Calculated properties

compound & space group & theory & result \\
\hline
tetragonal Ca-La-Au compound CaLaAu$_4$ & I$\bar{4}$m2 & DFT (r2SCAN) & nearest neighbours (Au–Au) 2.67 Å; nearest neighbours (Ca–Au) 3.15 Å; nearest neighbours (La–Au) 3.18 Å \\
monoclinic Ca$_2$Pd$_2$P (calcium palladium phosphide) & C2/c & DFT (r2SCAN) & states at the Fermi level 0.25 per eV per atom \\